Formula & Space group & Method & Result \\
\hline
Sc4Pt2Ga & R-3m & DFT-r2SCAN & mean Sc Bader volume 11.8 Å3; mean Pt Bader volume 35.1 Å3; mean Ga Bader volume 21.1 Å3 \\
GaTe & R3m & r2SCAN+rVV10 & mean Ga Bader volume 20.0 Å3; mean Te Bader volume 40.7 Å3 \\
MoFe4Cu & F-43m & DFT-r2SCAN & mean Mo Bader volume 15.3 Å3; mean Fe Bader volume 11.4 Å3; mean Cu Bader volume 12.5 Å3 \\
Np3KRb4O12 & I4/mmm & r2SCAN+U & mean Rb Bader volume 23.8 Å3; mean K Bader volume 17.0 Å3; mean Np Bader volume 13.9 Å3; mean O Bader volume 15.3 Å3 \\
ScYP & I4/mmm & DFT-r2SCAN & mean Y Bader volume 17.7 Å3; mean Sc Bader volume 13.8 Å3; mean P Bader volume 30.2 Å3 \\
Ga4ZrSc & Imm2 & DFT-r2SCAN & mean Sc Bader volume 11.9 Å3; mean Zr Bader volume 16.5 Å3; mean Ga Bader volume 19.2 Å3 \\
Cs(C2HO4)(C2H2O4)·2H2O & P-1 & r2SCAN+rVV10 & mean Cs Bader volume 33.1 Å3; mean H Bader volume 1.5 Å3; mean C Bader volume 4.7 Å3; mean O Bader volume 16.5 Å3 \\
AlCuNiSc & F-43m & DFT-r2SCAN & mean Sc Bader volume 10.0 Å3; mean Ni Bader volume 18.5 Å3; mean Cu Bader volume 17.3 Å3; mean Al Bader volume 10.6 Å3 \\